DFT results

## monoclinic HfO₂ (#14), Lu replacing Hf (LuHf), charge +1, spin 1, about C1 symmetry, nucleus: Hf with 7 O at 2.05 to 2.19 Å, 3.84 Å from the atom with the most spin
DFT-HSE06 results
remark: a lower, rearranged state exists; the isotropic part lacks core polarization
¹⁷⁷Hf A-tensor eigenvalue of smallest magnitude: -9.47 MHz
¹⁷⁷Hf A-tensor eigenvalue of intermediate magnitude: -10.2 MHz
¹⁷⁷Hf HFC principal value A_ii (greatest in magnitude): -10.9 MHz